First-principles data

When a Ga atom (bonded to 5 O; 3.82 Å from the defect) at interstitial H (charge -1; as a hydroxyl; nearest metals Ga at 2.4 Å, Ga at 2.4 Å, Ga at 2.9 Å, Ga at 3.3 Å and Ga at 3.4 Å) in amorphous-phase Ga2O3 is calculated with LAK on r²SCAN geometries (remark: such values missed their lab check; a learned potential made the glass; metals trap two of the electrons; includes a lasting rearrangement of the glass), the gallium-71 quadrupolar coupling C_Q is -24.7 MHz.
When a vanadium-for-Hf substitution in tetragonal hafnium oxide (at the chemical-potential limit giving the lowest formation energy, Δμ(V) = -3.78 eV, Δμ(Hf) = -7.12 eV (elemental references)) is calculated with r²SCAN with HSE06 band edges (remark: not checked against measurements), the formation energy at the VBM for charge state +1 is -2.08 eV, the formation energy at the VBM for charge state 0 is 0.78 eV, the formation energy at the VBM for charge state -1 is 3.78 eV, the formation energy at the VBM for charge state -2 is 8.50 eV and the ΔH_f (E_F = E_VBM + E_g/2) is 0.60 eV.